Relaxed structures from a DFT study of an ordered monolayer of the carboxylic acid C12H24O2 (R-COOH → RCOO* + H*, R = undecyl, H* on a surface anion) on bare anatase TiO2(101)

They can include metastable forms, forms that only their symmetry keeps from distorting, and reference structures, such as a clean host or a free molecule. Many lattices were held, and may come from another functional. Learned potentials proposed many of the starting structures, and made any amorphous part.

A slab (12 C, 24 H, 34 O and 16 Ti atoms), relaxed in rev-vdW-DF2 with the first 12 atoms held:
86
Lattice="1.8875 5.1237 0 -7.5501 0 0 0 0 48" pbc="T T F"
O -3.777 1.525 1
O -0.002 1.525 1
O -5.664 3.627 1.66
O -1.889 3.627 1.66
Ti -3.776 3.12 1.878
Ti -0.001 3.12 1.878
Ti -3.777 0.345 2.408
Ti -0.002 0.345 2.408
O -3.777 5.083 2.402
O -0.002 5.083 2.402
O -3.776 2.171 3.378
O -0.001 2.171 3.378
O -5.663 5.036 4.469
O -1.891 5.032 4.48
Ti -3.777 1.649 5.335
Ti -0.004 1.664 5.336
O -5.663 2.068 5.391
O -1.892 2.068 5.394
O -3.777 3.566 5.982
O -0.003 3.565 5.975
Ti -5.662 3.949 6.031
Ti -1.893 3.94 6.063
O -3.772 0.616 6.894
O -0.009 0.624 6.883
O -5.671 3.536 8.004
O -1.885 3.521 8.045
Ti -3.776 0.183 8.853
Ti -0.008 0.213 8.852
O -5.664 0.593 8.911
O -1.894 0.586 8.944
O -3.775 2.083 9.509
O -0.006 2.078 9.53
Ti -5.66 2.485 9.549
Ti -1.898 2.467 9.648
O -5.665 4.26 10.407
O -1.896 4.254 10.442
O -5.636 2.04 11.497
O -1.915 2.015 11.617
Ti -5.669 3.899 12.425
Ti -1.897 3.873 12.439
O -3.775 4.258 12.459
O -0.012 4.279 12.47
Ti -5.66 1.116 13.018
O 0.023 0.613 13.171
Ti -1.903 1.07 13.233
O -3.803 0.587 13.269
O -5.681 2.733 13.892
O -1.897 2.776 13.989
O -1.718 0.212 15.179
H -1.124 3.24 15.217
H -6.457 0.306 15.675
C 0.379 4.339 15.902
O -0.452 3.325 16.002
H -5.508 3.211 16.413
C -6.782 0.142 16.72
H -4.062 1.031 16.734
C -5.947 4.166 16.753
H 0.339 1.101 17.057
H -3.252 3.934 17.181
C -3.699 4.862 17.587
C -4.501 0.805 17.727
H 1.259 3.98 17.788
H -1.842 1.681 17.915
H -4.957 1.745 18.088
H -1.057 4.562 18.352
H -4.069 4.602 18.599
C -3.396 0.386 18.699
C -2.307 1.443 18.892
H 0.319 2.306 19.091
H -2.771 2.386 19.241
H -0.762 0.074 19.555
H -3.854 0.154 19.681
C -1.223 1.023 19.888
C -0.127 2.072 20.077
H -5.022 2.879 20.18
H -0.581 3.016 20.437
H -6.132 0.685 20.697
H -1.691 0.801 20.867
C -6.569 1.643 21.041
C -5.456 2.683 21.179
H -5.893 3.642 21.513
H -3.901 1.301 21.838
H -7.006 1.437 22.037
C -4.348 2.262 22.143
H -3.538 3.009 22.183
H -4.738 2.136 23.165
